Calculated properties

Calculations on La3Pd4Sb4 (No. 71) with r²SCAN yield a mean interband ε″ (800–2500 nm) of 24.
With r²SCAN, we obtain for Zr6P2N (No. 12) a mean interband ε″ (800–2500 nm) of 32.
With r²SCAN, we obtain for CsCoOsP2 (I-4m2) a mean interband ε″ (800–2500 nm) of 5.9.
With r²SCAN, we obtain for La2Ni3CuSn4 (No. 115) a mean interband ε″ (800–2500 nm) of 24.